P42/mnm V8N(100) on Fd-3m Ge(100) by r²SCAN+rVV10 (remark: this method failed a lab check: work of separation) -> work of separation W_sep 3.46 J/m²